Simulation summary

LiHfW3S8 [P63/mmc] by r2SCAN meta-GGA → bulk modulus 50 GPa
Tl2WO6 [Pbcn] by r2SCAN meta-GGA → bulk modulus 90 GPa
SrFeSi4O10 [P4/ncc] by r2SCAN+U → bulk modulus 97 GPa
Ta4Ga2C [Pbam] by r2SCAN meta-GGA → bulk modulus 201 GPa
KMoO3 [Pm-3m] by r2SCAN+rVV10 → bulk modulus 214 GPa
Hf4NbC4N [Cm] by DFT (PBEsol) → bulk modulus 268 GPa
Sc2Ti4N5 [C2/m] by r2SCAN meta-GGA → bulk modulus 218 GPa
Pt3Hg2Se [I4/mmm] by r2SCAN meta-GGA → bulk modulus 61 GPa
WIr8Pb [I4/mmm] by r2SCAN meta-GGA → bulk modulus 124 GPa
MnRh2GaAl3 [R3m] by r2SCAN meta-GGA → bulk modulus 151 GPa
Fe4GeBAs [P4/mbm] by r2SCAN meta-GGA → bulk modulus 112 GPa
ZrW3Zn [P4/nmm] by r2SCAN meta-GGA → bulk modulus 188 GPa
Zn2FeAl3O8 [R-3m] by r2SCAN+U → bulk modulus 204 GPa
Co20B7 [I4] by r2SCAN meta-GGA → bulk modulus 250 GPa
LaCuGeN [P4/nmm] by r2SCAN meta-GGA → bulk modulus 120 GPa
SnHPO3 [Cmce] by r2SCAN meta-GGA → bulk modulus 14 GPa